First-principles data

compound  space group  case  functional  remark  ΔE<sub>f</sub> [eV]
AlGaP<sub>2</sub>  P-4m2  neutral interstitial H atom (H<sub>i</sub>), 32-atom supercell, elemental reference states  SevenNet-0+D3(BJ) (machine-learned potential)  -  0.57
MoSi<sub>4</sub>W  P2  neutral Mo monovacancy (V<sub>Mo</sub>) (site 1 of 3), 36-atom supercell, elemental reference states  GGA-PBEsol  -  3.03
C<sub>2</sub>SiZr  P3m1  neutral C monovacancy (V<sub>C</sub>) (next to 1 Si and 3 Zr), 32-atom supercell, elemental reference states  SCAN  doubtful: it includes the strain energy of another functional's geometry  1.44
hexagonal Cl<sub>3</sub>La  -  neutral interstitial H atom (H<sub>i</sub>), La-rich case, periodic cell with 24 atoms  PET-OMat-S (machine-learned potential)  -  1.85
NaBeSb  P63/mmc  neutral Sb vacancy, under -1.6% of biaxial strain in the (0001) plane, 24-atom cell, from the pure elements  LDA  doubtful: it includes the strain energy of another functional's geometry  4.16
LiZrNbCu  Pmm2  neutral Zr-on-Li antisite (next to 2 Cu, 2 Li, 6 Nb and 1 Zr), 32-atom cell, from the pure elements  GGA-PBE  -  0.30
AlCNb<sub>2</sub> MAX phase  -  neutral Nb monovacancy (V<sub>Nb</sub>), 32-atom supercell, elemental reference states  GGA-PBEsol  -  4.32
GaMgO<sub>4</sub>Sc  R3m  neutral Sc-on-Mg antisite defect (Sc<sub>Mg</sub>), 28-atom supercell, elemental reference states  r²SCAN  -  -0.02
ordered In0.5Ga0.25Al0.25N  P3m1, #156  neutral Ga on the In site (site 2 of 2), 32-atom simulation cell, with respect to the elemental phases  SevenNet-0 (machine-learned potential)  -  -1.21
Ag<sub>3</sub>Cu<sub>3</sub>Sn<sub>2</sub>  Pmm2  neutral Ag monovacancy (V<sub>Ag</sub>) (site 2 of 2), biaxially strained by -0.75% in the (100) plane (ordered-cell indices), supercell of 32 atoms, chemical potentials of the pure elements  GGA-PBE  doubtful: it includes the strain energy of another functional's geometry  -0.49
As<sub>2</sub>In<sub>3</sub>Sb  P3m1  neutral As monovacancy (V<sub>As</sub>) (site 1 of 2), 24-atom supercell, elemental reference states  LDA  doubtful: it includes the strain energy of another functional's geometry  2.26
O<sub>8</sub>Si<sub>3</sub>Ti  Cmmm  neutral O monovacancy (V<sub>O</sub>) (site 3 of 3), 24-atom supercell, elemental reference states  r2SCAN+rVV10  doubtful: it includes the strain energy of another functional's geometry  6.75
CHfMoN  P3m1  neutral N monovacancy (V<sub>N</sub>), 36-atom supercell, elemental reference states  GGA-PBEsol  -  3.82
In<sub>2</sub>N<sub>5</sub>Sc<sub>3</sub>  C2/m  neutral N monovacancy (V<sub>N</sub>) (next to 4 In and 2 Sc), 30-atom supercell, elemental reference states  optB88-vdW  doubtful: it includes the strain energy of another functional's geometry  2.22
Cd<sub>3</sub>MgO<sub>8</sub>Zn<sub>4</sub>  Cm  neutral Zn monovacancy (V<sub>Zn</sub>) (site 3 of 3), 32-atom supercell, elemental reference states  GGA-PBEsol  -  5.70
BiSbSeTe<sub>2</sub>  Cm  neutral Sb monovacancy (V<sub>Sb</sub>) (next to 3 Se and 3 Te), 30-atom supercell, elemental reference states  LDA  doubtful: it includes the strain energy of another functional's geometry  1.91
GeBiSbTe4  R3m, #160  neutral point defect V_Sb, 28-atom simulation cell, with respect to the elemental phases  PET-MAD-S 1.6 (machine-learned potential)  doubtful: it includes the strain energy of another functional's geometry  0.76
InGaS3  R32  neutral Ga-on-In antisite, 30-atom cell, from the pure elements  PET-MAD-S 1.6 (machine-learned potential)  -  0.33
γ-CMo  P-6m2  neutral interstitial N atom (N<sub>i</sub>), Mo-rich case, periodic cell with 36 atoms  PET-OMAD-S (machine-learned potential)  -  3.30
Se<sub>4</sub>TiZr  P2/m  neutral Ti self-interstitial (Ti<sub>i</sub>), 24-atom supercell, elemental reference states  PBE+D3(BJ)  -  -1.95
MgO<sub>2</sub>Zn  P3m1  neutral O monovacancy (V<sub>O</sub>) (next to 3 Mg and 1 Zn), 36-atom supercell, elemental reference states  MACE-MPA-0 (machine-learned potential)  -  5.90
epsilon-FeSi-type NiSi  -  neutral Ni-on-Si antisite defect (Ni<sub>Si</sub>), Ni-rich case, periodic cell with 32 atoms  GGA-PBE  -  -2.19
PtS<sub>2</sub>Se<sub>2</sub>Ta  P-3m1  neutral Ta monovacancy (V<sub>Ta</sub>), 24-atom supercell, elemental reference states  GGA-PBE  doubtful: it includes the strain energy of another functional's geometry  2.88
BN  Fmm2  neutral N vacancy, 24-atom cell, B-rich  r2SCAN+rVV10  doubtful: it includes the strain energy of another functional's geometry  5.51